DFT results

Calculations on the Ge(OH)3-SiH3 + HF2⁻ + NH4⁺ reaction (aqueous, Ge-Si cleavage, SiGe cluster model) (3 further explicit waters, etchant at 1 mol/L, its parts already together, an alternative to the lowest path found, associative path) with ωB97M-V/C-PCM//B3LYP-D4 (remark: this method missed its lab check; ωB97M-V's barriers for Ge and SiGe are far above those from measured etch rates) yield a Gibbs free energy of activation ΔG‡ at 25 °C for the greatest climb from the reactants or any previously reached minimum of 169.7 kJ mol⁻¹.
With HSE06 hybrid DFT, we obtain for the Ge-Mn pair (Ge_{Ga}–Mn_{Ga}) in hexagonal GaN (charge 0, spin 5/2, about C1 symmetry, nucleus: N with 1 Ge at 1.83 Å, 2 Ga at 1.94 to 1.95 Å and 1 Mn at 2.11 Å, 2.11 Å from the atom with the most spin) a ¹⁴N principal hyperfine coupling constant (smallest in magnitude) of 0.96 MHz, an intermediate-magnitude principal value of the ¹⁴N hyperfine tensor of 1.10 MHz, a largest-magnitude principal value of the ¹⁴N hyperfine tensor of 2.13 MHz and a core-polarization contribution to the ¹⁴N isotropic hyperfine coupling constant of -0.21 MHz.
Calculations on a surface O atom (bonded to Si, and to Mn of the adsorbate; 0.4 Å below the adsorbate-free surface's top heavy atom) beside the adsorbed product of the step O-Mn(EtCp)* + H2O → O-Mn(OH)* + EtCpH (earlier: Mn(EtCp)2 binds at O-H and loses EtCp as EtCpH) on α-cristobalite SiO2(101) with 4.9 single silanols per nm² (coverage 0.61 per nm²) with HSE06 ΔSCF on r2SCAN+rVV10 geometries (remark: its lab check passed, but had no case like this; the product may have lower forms) yield a binding energy Eb of the oxygen 1s level with respect to the vacuum level of the surface without adsorbates (calibrated to one measured line) of 536.50 eV and a binding energy offset of the oxygen 1s photoemission peak from the substrate's own peak of -1.45 eV.
With ωB97X-D3(BJ), we obtain for the gas-phase protolysis Nb(CH3)3Cl2 + N2H4 → Nb(NH2NH)(CH3)3Cl + HCl a length of the reacting Nb–Cl bond in the first reactant of 2.32 Å, a Mayer's bond order for the reacting niobium-chlorine bond in the first-listed reactant of 1.15, a Hirshfeld partial charge on the Nb atom of the first reactant of 0.79 e, a H–N bond length (reacting bond, second reactant) of 1.02 Å and a MBO of the reacting H–N bond in reactant 2 of 0.99.
Calculations on an Au-for-Al substitution (Au_{Al}) in sapphire (Al2O3) (net spin 0 μB at charge +2 and 1 μB at charge +1) with DD-r2SCAN (remark: such values missed their lab check) yield a photoluminescence linewidth at 0 K for recombination of a conduction-band electron with the defect in charge state +2 of 0.82 eV and an emission FWHM at 0 K for hole capture in charge state +1 of 0.72 eV.
With r2SCAN meta-GGA, we obtain for the N_2O≡Si• dangling bond with added Br, near the Si4O5N2/Si(001) interface (4.1 Å into the amorphous Si4O5N2 from interface 1) (remark: one site in one model; the site was built around H, so may be tight; a lower structure may be missing; not checked against measurements) a dissociation energy for release of a free Br atom, defect charge q = 0 in both initial and final states of 1.46 eV, a BE relative to gas-phase atomic Br (EF − EV = 0 in Si, positive = favorable binding) of 1.46 eV, a bromine binding energy referenced to the free atom for a Fermi level in the middle of the silicon band gap (positive when bound) of 1.46 eV and a dissociation energy to release a free Br atom with the Fermi level at the CBM of Si (positive if bound) of 1.46 eV.
With HSE06 on r2SCAN geometries, we obtain for rhombohedral InGaZnO4 (R3m) with Sb substituting for 11.1% of the Ga (1.4×10²¹ dopants per cm³) (crystal with Ga and Zn in separate layers, periodic array of neutral dopants, at the undoped r2SCAN lattice, site symmetry m, no spin-orbit coupling) (remark: not checked against measurements; another form is close in energy, and other methods may prefer it) a computed mean energy of the Sb s level in the gap above the valence band edge of 2.24 eV, a computed Sb-s impurity band bottom relative to EV of 2.15 eV, a computed Sb s in-gap band maximum above the valence-band maximum of 2.33 eV, a f_occ of the Sb s in-gap level of 100 % and a percentage of the Sb s defect level within the gap projected onto Sb of 32 %.
With r2SCAN on HSE06 geometries, we obtain for the N-vacancy pair (N_{P}–V_{P}) in cubic InP (space group F-43m) (charge 0, spin 1/2, about C1 symmetry, nucleus: P with 4 In at 2.54 to 2.58 Å, 6.64 Å from the atom with the most spin) (remark: this charge is never the stable one) a net unpaired spin inside the atomic Voronoi polyhedron of 0.028 electrons.
Calculations on a bilayer of GaSe-type Ga2SSe (Se-Ga-Ga-S from the bottom) on SnS2 in AbC CaaC stacking (sites lettered from the bottom, anions in capitals, strained to a common lattice) with r2SCAN+rVV10 (remark: not checked against measurements) yield an energy relative to AbC AbbA stacking of 66.51 meV per unit cell, an interlayer separation measured between the facing planes of atoms of 3.858 Å and an electrostatic potential of the top vacuum region relative to the bottom one of -213.6 mV.
With r2SCAN+rVV10, we obtain for ZrO2:Ca (Pca2₁, 6.25% cation-site substitution, 3.12% of O sites vacant for charge balance) (clamped to the polar phase's (111) plane at 0% biaxial strain, in its own lowest orientation, one quasi-random Zr30Ca2O62 cell) (remark: the best-oriented polar phase is strongly distorted) a volume per cation of 34.21 Å^3 and an in-plane film stress, averaged over the two in-plane directions (tensile > 0) of 0.9 GPa.
Calculations on an O atom (bonded to 1 In and 3 Zn; 3.01 Å from the defect) at an O vacancy holding two H (charge +2; as one H on metal and a hydroxyl; the missing O was bonded to 4 Zn; nearest metals Zn at 1.9 Å, Zn at 2.0 Å, Zn at 2.2 Å, Zn at 2.4 Å and Zn at 2.7 Å) in amorphous In-Zn oxide (In:Zn = 1:5) with r2SCAN meta-GGA (remark: not checked against measurements; a learned potential made the glass; without the cell's charged background, about 0.2 eV higher per unit of positive charge; with the core hole its sign may differ) yield an initial-state O 1s binding energy relative to the average for oxygen in the defect-free film of 0.07 eV and an initial-state O 1s core-level binding energy shift relative to the same atom in the defect-free structure of 0.39 eV.
Calculations on the aqueous cleavage of the Ge-O bond of GeH(SiH3)2-OH (a cluster model of SiGe) by water (3 further explicit waters, in pure water, associative path) with ωB97M-V/C-PCM//B3LYP-D4 (remark: this method missed its lab check; the change with temperature is unreliable) yield a log10 of the Eyring rate constant per bond (s⁻¹) in pure water at 80 °C of -4.3 and a log10 of the Eyring rate constant per bond (s⁻¹) in pure water at 160 °C of -2.6.
Calculations on a C atom (in C3NiO3; bonded to O and Ni, and to Hf of the surface) of the adsorbed product of the step Ni(CO)4 → Ni(CO)3* + CO on hydroxylated monoclinic HfO2(-111), with 2.3 terminal OH and 2.3 bridging OH per nm² (coverage 0.76 per nm²) with r2SCAN on r2SCAN+rVV10 geometries (remark: the product may have lower forms) yield a Bader charge on C in the ground state of 0.87 e.
Calculations on the aqueous oxidation of the Si-Si bond of SiF3-SiH2CH3 (a cluster model of carbon-doped silicon) by HO2⁻ (3 further explicit waters, etchant at 1 mol/L, multistep oxidation) with LC-ωPBE-D3(BJ)/SMD//B3LYP-D4 (remark: this method missed its lab check; another path, with a much lower barrier, may be taken instead) yield a Gibbs free energy of activation ΔG‡ at 25 °C for the greatest climb from the reactants or any previously reached minimum of 51.3 kJ mol⁻¹ and a log10 of the Eyring rate constant per bond (s⁻¹) at 25 °C and 1 M etchant of 3.8.
Calculations on W on Al's site in rhombohedral LaAlO3 (space group R-3c) with r2SCAN meta-GGA yield a nearest-neighbour distance dNN of W (neighbour: O), charge 0 of 2.03 Å, a Δr(W) from the lattice site, q = 0 of 0.00 Å, a nearest-neighbour distance dNN of W (neighbour: O), charge -1 of 2.06 Å and a Δr(W) from the lattice site, q = -1 of 0.00 Å.
Calculations on cleavage through a sheet of Hf on Ru sites in the (0001) plane of Ru (space group P63/mmc) (3.95 Hf per nm² or 1 per 4 primitive cells of the plane, neutral cell, cut between atomic planes 2.13 Å apart) with RPBE on rescaled r2SCAN geometries (remark: not checked against measurements) yield a change in rigid work of separation per Hf atom relative to the pure crystal of -0.47 eV, a rigid-block cohesive strength estimated at the separation of maximum traction in r2SCAN of 31.9 GPa and a relative change in maximum cleavage stress with respect to the pristine crystal, estimated at the separation where the r²SCAN traction peaks of -8.5 %.
Calculations on the Ga-vacancy pair (Ga_{Zn}–V_{O}) in zincite (ZnO) (net spin 0 μB at charge +3 and 1 μB at charge +2, in a metastable form at charge +2) with DD-r2SCAN (remark: one charge is never the lowest (negative U); the pair isn't bound at some charges; from an extrapolated curve; such barriers missed their lab check, and real ones can be far lower) yield a classical barrier for electron capture at charge state +3 (configuration-coordinate diagram) of 0.00 eV, a ΔEb for e⁻ capture (Marcus), initial charge state +3 of 0.00 eV and a Marcus barrier height for hole trapping at the defect with charge +2 of 0.29 eV.
With r2SCAN on HSE06 geometries, we obtain for the Be-C pair (Be_{B}–C_{N}) in hexagonal BN (at the measured lattice, charge +1, spin 1/2, about Cs symmetry, nucleus: N with 3 B at 1.44 to 1.45 Å, 2.48 Å from the atom with the most spin, mean of 2 alike) a ¹⁴N nuclear quadrupole coupling constant of -0.20 MHz and a net unpaired spin inside the atomic Voronoi polyhedron of 0.027 electrons.
Calculations on the recoil ejection of H from the surface of Si(100)-(2×1), with one H on each dimer atom, then modified (added HF: 5.1 per nm²) (kick along the outward normal to the H atom, which has 1 H-Si bond to the surface and is outermost, 1.18 nm² cell at 0 K) with r2SCAN molecular dynamics (remark: this method missed its lab check on differences between elements' cohesive energies) yield a threshold recoil energy Eth of 4.23 eV and an Eth(recoil)/E_removal(frozen atoms) of 1.10.
Calculations on NH2 on hydroxylated m-ZrO2(-111) (2.3 terminal OH, 2.3 bridging OH, 2.3 H2O per nm²) (coverage 0.75 per nm², intact) with r2SCAN+rVV10 yield a shortest interfacial N-Zr bond, adsorbate N to substrate Zr of 2.34 Å and a largest N-H bond length change upon adsorption of -0.006 Å.
Calculations on Be on Ga's site next to F on O's site in beta-Ga2O3 (space group C2/m) (charge +1, spin 1/2, on the Ga site with 4 O at a mean 1.84 Å and the O site with 3 Ga at a mean 1.91 Å, about C1 symmetry, nucleus: Ga with 6 O at 1.91 to 2.13 Å, 2.13 Å from the atom with the most spin) with PBEsol on HSE06 geometries yield a ⁶⁹Ga nuclear quadrupole coupling eQV_zz/h of 13.3 MHz and a net unpaired spin inside the atomic Voronoi polyhedron of -0.005 electrons.
Calculations on Mg-Ti co-doped h-BN-like AlN (16.7% Mg, 16.7% Ti of cation sites), constrained to be planar (clamped to the wurtzite phase's (0001) plane at -1% biaxial strain, one quasi-random Al32Mg8Ti8N48 cell) with DFT-LDA (remark: not checked against measurements) yield a relative energy with respect to the wurtzite film of 289.0 meV per formula unit.
Calculations on the reaction C2H5* → C2H4* + H* on Al-terminated Al3Ta(110) precovered with 4.3 C2H5 per nm² (1.4 nm² cell) with RPBE//rev-vdW-DF2 yield an activation energy from the adsorbed reactant of 1.25 eV and a reverse Ea relative to isolated adsorbed products of 1.49 eV.
Calculations on a surface Co atom (bonded to 9 Co, and to Cl and Mo of the adsorbate; 0.1 Å above the adsorbate-free surface's top heavy atom; one of 2 alike) beside the adsorbed product of the step MoCl3* → MoCl2* + Cl* (earlier: MoCl5 dissociates at its bond to Cl, then the fragment gives Cl to the face) on Co(0001) (clean surface) (coverage 1.19 per nm²) with r2SCAN ΔSCF on r2SCAN+rVV10 geometries (remark: its lab check passed, but had no case like this; its calibration, in a metal, may not carry over; the product may have lower forms; about the mean of a spin-split line) yield an EB(Co 2p3/2) (EF = 0, calibrated to one experimental line) of 778.32 eV.
Calculations on P on Sb's site at the Ga core of the 30° Shockley partial in GaSb (space group F-43m) (Burgers vector 1/6⟨112⟩, line along ⟨110⟩, glide plane (111), core structure: glide set, with its core atoms paired along the line, one defect per 17.3 Å of line) with dielectric-dependent r2SCAN hybrid on r2SCAN geometries (remark: the same calculation in r2SCAN missed its lab check in Si; an electronic state is unsure) yield a segregation energy to the dislocation for charge state 0, sign chosen so that positive means attraction of 0.20 eV.
With DD-PBE0, we obtain for amorphous indium gallium oxide (1:5 In:Ga) with one O replaced by F (at an O site originally bonded to Ga at 1.89 Å, Ga at 1.93 Å, Ga at 2.06 Å, Ga at 2.28 Å, Fermi level at the conduction band minimum, against ½F2 and ½O2) (remark: a learned potential made the glass; not checked against measurements; one site in one model; includes a lasting rearrangement of the glass) an energy required to form the defect in charge state +1 of -0.64 eV.
With r2SCAN+rVV10 with PBEsol's Born charges and ε∞, we obtain for perovskite BaZrO3 with 1 Na for Ba and 1 F for O in 8 formula units (lowest arrangement found, stress-free, space group Amm2, pseudocubic axes a ≤ b ≤ c, single domain at 0 K and fixed strain) (remark: this method missed its lab check; a very soft mode makes the permittivity uncertain along one axis) a directionally averaged static relative permittivity εr of 59.2, a static dielectric constant ε0 in the a direction of 59.1, an εb(0) of 59.1 and a static relative permittivity along the c axis of 59.3.
With optB86b-vdW on r2SCAN geometries, we obtain for Mn on N's site in TiTaN2 (space group I41/amd) (an ordered alloy) (remark: not checked against measurements) a solution energy of Mn relative to bulk Mn and N2 of 6.21 eV.
Calculations on the reaction 1/2 O2(g) → O(surface) on Ge(111) with 1 ML on-top H (one per top Ge) and 0.8 O/nm² adsorbed (1.25 nm² cell) with r2SCAN+rVV10 (remark: this method missed its lab check on metals) yield a mean energy of reaction for building up this coverage from zero of -2.52 eV.
With r2SCAN+rVV10, we obtain for rock salt AlN with P on 2.08% of the anion sites (stress-free, Al48PN47 cell) an average Bader charge of Al of 2.54 e, an average Bader charge of N of -2.54 e and an average Bader charge of P of -2.53 e.
With r2SCAN+rVV10//rev-vdW-DF2, we obtain for the reaction Si3H8* → SiH3SiH2* + SiH3* on Si-terminated C54-TiSi2(111) precovered with 5.9 I per nm² (1.36 nm² cell) (remark: the same calculation in rev-vdW-DF2 missed its lab check on clean surfaces' barriers; the layer has a lower arrangement that the search missed; the layer rearranges into a higher form than its reference, and a lower one may exist; it binds differently on the clean surface) a transition-state destabilisation relative to the clean surface, both energies referenced to the gas (positive = less stable) of 1.28 eV.
With HSE06 on r2SCAN geometries, we obtain for a Ga atom (neighbours O at 1.82, 1.83, 1.83 and 1.89 Å; nearest metal Ga at 3.31 Å; 2.41 Å from the defect) at interstitial H (charge +1; as a hydroxyl; nearest metals Ga at 2.4 Å, Ga at 2.5 Å, Ga at 3.2 Å, Ga at 3.2 Å and In at 3.5 Å) in a-In–Ga–Zn–O with cation ratio In:Ga:Zn = 2:3:1 (remark: such values missed their lab check; a learned potential made the glass; includes a lasting rearrangement of the glass) a C_Q (e²qQ/h) of ⁷¹Ga of 11.9 MHz and an asymmetry parameter η of the electric field gradient tensor of 0.62.